DFT results

## GaIrRuMg (F-43m)
DFT-PBEsol results
density of states within about 0.2 eV of the Fermi level: 0.857 states/eV per atom
mean Fermi velocity: 4.953 10⁵ m/s
shear modulus (Hill average): 86.24 GPa
Young's modulus (Hill average): 225.3 GPa
elastic constant C11: 265.3 GPa
elastic constant C12: 157.8 GPa

## Mo4TaNb2 (R3m)
LDA (VWN) results
density of states within about 0.2 eV of the Fermi level: 0.526 states/eV per atom

## Li3BiTe4 (Cmmm)
r2SCAN+SOC results
density of states within about 0.2 eV of the Fermi level: 0.214 states/eV per atom

## Y3Mg5 (I4/mmm)
DFT-r2SCAN results
density of states within about 0.2 eV of the Fermi level: 0.691 states/eV per atom

## Ti2SSeTe2 (P3m1), ε_biax = -3.6% in the (0001) plane, all other strains zero
r2SCAN+rVV10 results
density of states within about 0.2 eV of the Fermi level: 0.424 states/eV per atom
energy relative to the unstrained cell: 26.04 meV/atom
mean in-plane stress, positive in tension: -5.079 GPa

## PbSTe (P63mc), using the SnSTe cell parameters
r2SCAN+rVV10 results
density of states within about 0.2 eV of the Fermi level: 0.810 states/eV per atom

## AlZn8 (I4/mmm)
PBEsol+D3(BJ) results
density of states within about 0.2 eV of the Fermi level: 0.287 states/eV per atom

## SnMn2Se4 (Cmmm), using the Mn2SnS4 cell parameters
PBEsol+SOC results
density of states within about 0.2 eV of the Fermi level: 0.261 states/eV per atom
largest spin moment on one atom: 3.907 μB
largest orbital moment on one atom, in size: 0.024 μB

## Hf3VCN3 (Pmmm)
PBEsol+SOC results
remark: doubtful
density of states within about 0.2 eV of the Fermi level: 0.395 states/eV per atom
largest spin moment on one atom: 1.395 μB

## W8MoTa (P-1)
rev-vdW-DF2 results
density of states within about 0.2 eV of the Fermi level: 0.408 states/eV per atom

## Ti3SnCGe3 (P3m1)
DFT-PBEsol results
density of states within about 0.2 eV of the Fermi level: 0.704 states/eV per atom

## MnP-type PdSi (Pnma), -1% (001) biaxial strain
r2SCAN+SOC results
density of states within about 0.2 eV of the Fermi level: 0.264 states/eV per atom
energy relative to the unstrained cell: 2.096 meV/atom
mean in-plane stress, positive in tension: -2.296 GPa

## Al2Pt2Ir (P-3m1), under 20 GPa pressure
vdW-DF-cx results
density of states within about 0.2 eV of the Fermi level: 0.220 states/eV per atom

## RuHf2N3 (Immm)
DFT-PBEsol results
density of states within about 0.2 eV of the Fermi level: 0.236 states/eV per atom
shear modulus (Hill average): 81.16 GPa
Young's modulus (Hill average): 222.7 GPa
Poisson's ratio (Hill average): 0.372
longitudinal speed of sound in a polycrystal: 5.598 km/s
transverse speed of sound in a polycrystal: 2.526 km/s

## GaB (R3m)
MS-PBEl results
density of states within about 0.2 eV of the Fermi level: 0.231 states/eV per atom
mean Fermi velocity: 11.71 10⁵ m/s

## Ti6Al2As (P-62m), on the lattice of Ti6Ga2As
rSCAN results
density of states within about 0.2 eV of the Fermi level: 0.808 states/eV per atom

## InAu3Sc4 (R-3m), ε_biax = +2% in the (10-10) plane, all other strains zero
DFT-PBEsol results
density of states within about 0.2 eV of the Fermi level: 0.837 states/eV per atom
energy relative to the unstrained cell: 10.88 meV/atom
mean in-plane stress, positive in tension: 4.180 GPa

## NbO-type WN
DFT-r2SCAN results
density of states within about 0.2 eV of the Fermi level: 0.257 states/eV per atom
Drude plasma energy (mean over directions): 5.527 eV
resistivity times mean free path, ρλ (mean over directions): 11.75 10⁻¹⁶ Ω m²

## Al3CuRu2 (Cmmm)
r2SCAN+rVV10 results
density of states within about 0.2 eV of the Fermi level: 0.297 states/eV per atom

## Ta2ZrC (Cmmm), +2% (001) biaxial strain
DFT-r2SCAN results
density of states within about 0.2 eV of the Fermi level: 0.572 states/eV per atom
mean Fermi velocity: 3.648 10⁵ m/s
energy relative to the unstrained cell: 17.27 meV/atom
mean in-plane stress, positive in tension: 8.104 GPa

## AlGa2PSb2 (P3m1), +2% (10-10) biaxial strain
vdW-DF3-opt2 results
density of states within about 0.2 eV of the Fermi level: 0.048 states/eV per atom

## ordered Mg0.5Zn0.5Cu (P4/mmm)
TM results
density of states within about 0.2 eV of the Fermi level: 0.263 states/eV per atom

## SnIrCa (P4/nmm), under 6 GPa pressure
DFT-PBEsol results
density of states within about 0.2 eV of the Fermi level: 0.468 states/eV per atom

## Ti4NiPd (P4/mmm)
DFT-PBEsol results
density of states within about 0.2 eV of the Fermi level: 0.707 states/eV per atom
shear modulus (Hill average): 63.77 GPa
Young's modulus (Hill average): 168.2 GPa
elastic constant C11: 243.5 GPa
elastic constant C12: 98.53 GPa
elastic constant C13: 132.4 GPa

## LiAuZr (I4mm), using the ZrAuCu cell parameters
DFT-r2SCAN results
remark: doubtful: the average over energy may be far from the value at the Fermi level itself, and can even change the other way
density of states within about 0.2 eV of the Fermi level: 0.456 states/eV per atom

## Ti2V2GeSi (P4mm)
DFT-r2SCAN results
density of states within about 0.2 eV of the Fermi level: 0.537 states/eV per atom
Drude plasma energy (mean over directions): 3.788 eV
Drude plasma energy (in the basal plane): 4.151 eV
Drude plasma energy (along c): 2.928 eV
resistivity times mean free path, ρλ (mean over directions): 13.62 10⁻¹⁶ Ω m²
resistivity times mean free path, ρλ (in the basal plane): 11.86 10⁻¹⁶ Ω m²

## Al7Ag (C2/m)
DFT-HSE06 results
density of states within about 0.2 eV of the Fermi level: 0.309 states/eV per atom

## GaCu3Sr (I4mm)
DFT (LDA) results
density of states within about 0.2 eV of the Fermi level: 0.447 states/eV per atom

## ScSi2 (I41/amd)
WC results
density of states within about 0.2 eV of the Fermi level: 0.396 states/eV per atom

## Zr3CuZn2 (P4mm)
DFT (LDA) results
density of states within about 0.2 eV of the Fermi level: 0.742 states/eV per atom

## HfV3P2 (I4mm), +1.5% biaxial strain in the (110) plane, other dimensions held
r2SCAN+SOC results
density of states within about 0.2 eV of the Fermi level: 0.742 states/eV per atom
energy relative to the unstrained cell: 9.568 meV/atom
mean in-plane stress, positive in tension: 6.988 GPa

## BiCuSr (I41md)
DFT-PBEsol results
density of states within about 0.2 eV of the Fermi level: 0.326 states/eV per atom
shear modulus (Hill average): 25.06 GPa
Young's modulus (Hill average): 64.11 GPa
elastic constant C11: 80.50 GPa
elastic constant C12: 23.96 GPa
elastic constant C13: 30.47 GPa